## orthorhombic germane (GeH₄) [Cmcm]
RPA@r2SCAN results
total energy with respect to the P212121 structure: 303.3 meV atom⁻¹